AgF₆Fr₂Ga (Fm3̄m, no. 225) (+1.5% biaxial strain in the (111) plane, other dimensions held) was studied in HSE06, where its calculated energy gap equals 4.9 eV.